DFT results

1. Si(111):H (1 H per top Si) after H → F exchange at 5.2 sites/nm², recoil ejection of F from the surface, kick along the outward normal to the F atom, which has 1 F-Si bond to the surface and is outermost, 1.15 nm² cell at 0 K: r2SCAN (remark: this method missed its lab check on differences between elements' cohesive energies) unrelaxed binding energy of F (cost of removal as a neutral atom, all atoms fixed) 5.76 eV